Calculated properties

| Formula | Symmetry | Method | Result |
|---|---|---|---|
| Y4IrGa12 | Im-3m | r2SCAN | nearest-neighbour bond length d(Ir–Ga) 2.51 Å; Ga–Ga nearest-neighbor distance 2.77 Å; nearest-neighbour bond length d(Y–Ga) 3.03 Å |
| Ra3EuNb2O9 | P-3m1 | r2SCAN | average volume per atom 15.7 A^3/atom |